compound & space group & case & theory & remark & E_form [eV] \\
\hline
As6BiK3Se12 & #147 & neutral potassium monovacancy (12-fold site), 44-atom cell, from the pure elements & AM05 & doubtful: it includes the strain energy of another functional's geometry & 3.44 \\
Ba6RhSb2 & #157 & neutral barium monovacancy (11-fold site), 27-atom cell, from the pure elements & PBEsol & doubtful: a label or description may not fit the structure that was computed & 0.58 \\
V14MoIr & P4/mmm & neutral V vacancy (site 5 of 5), 32-atom cell, from the pure elements & PBEsol & - & 3.02 \\
Al4Cu3La2Pd & #115 & neutral lanthanum antisite on the palladium site, 40-atom cell, from the pure elements & LDA & doubtful: it includes the strain energy of another functional's geometry & 2.00 \\
C3Hf6N4Zr & #12 & neutral hafnium monovacancy (next to 6 C), 42-atom cell, from the pure elements & HSE06 & doubtful: it includes the strain energy of another functional's geometry & 8.86 \\
NiY2Zn7 & #115 & neutral nickel antisite on the zinc site (site 5 of 5), 30-atom cell, from the pure elements & PBEsol & - & -0.03 \\
AlN3SiSr & #4 & neutral silicon antisite on the aluminum site, 48-atom cell, from the pure elements & PBEsol & - & 2.41 \\
InMg7 & #12 & neutral indium self-interstitial, 32-atom cell, Mg-rich & HSE06 & doubtful: it includes the strain energy of another functional's geometry & 1.76 \\